Na₂TlPO₄ (I4̄2m, #121) / BEEF-vdW / formation energy from the elements: -2.02 eV/atom
Na₃AuS₂ (R3̄c, #167) / PET-OMat-S (machine-learned potential) / formation energy from the elements: -0.93 eV/atom
PtPd₃Ge₂Si₂ (Amm2, #38) / LAK (remark: doubtful: it includes the strain energy of another functional's geometry) / formation energy from the elements: -0.28 eV/atom
YSc₅Se₃S₃ (Cm, #8) / r²SCAN / formation energy from the elements: -2.02 eV/atom